With r2SCAN+rVV10, we obtain for Na3CuBr4 [I-42m] an energy above the convex hull of 127 meV per atom, a cohesive energy E_c of 2.99 eV/atom and a mass per unit volume of 3.07 g/cm^3.

Calculations on K4LaNb5O15 [C2/m] with r2SCAN yield a shortest Nb–O bond length of 1.97 Å, a shortest La–O bond length of 2.73 Å and a shortest K–O bond length of 2.80 Å.

With r2SCAN+rVV10, we obtain for C6H18N2O6S2Zn [C2/c] an electron effective mass of 4.30 mₑ.

With r2SCAN, we obtain for La4YGa5 [P4/mmm] a shear modulus G of 28.8 GPa, an elastic modulus of 74.3 GPa, a ν of 0.29, a mass per unit volume of 6.35 g/cm^3, a K of 58.7 GPa and a universal anisotropy of 1.6.

Calculations on Cu2(SeO3)2·H2O [P2_1/c] with r2SCAN yield an elastic tensor component C44 of 31.4 GPa, an elastic tensor component C55 of 26.4 GPa, an elastic tensor component C66 of 33.1 GPa, an elastic tensor component C15 of -19.0 GPa, an elastic tensor component C25 of -9.2 GPa and an elastic tensor component C35 of -15.2 GPa.

With r2SCAN, we obtain for Na2MnUSe4 [P2/m] an effective mass of electrons along the crystallographic b axis of 2.7 mₑ and an a-axis electron effective mass of 2.9 mₑ.

Calculations on KCo2In9 [P6/mmm] with r2SCAN yield a Co 3d partial density of states at the Fermi level per eV per Co atom of 0.58, an In 5s partial density of states at the Fermi level per eV per In atom of 0.025 and an In 5p partial density of states at the Fermi level per eV per In atom of 0.14.

With r2SCAN+rVV10, we obtain for fcc argon an E_form of -0.11 eV/atom.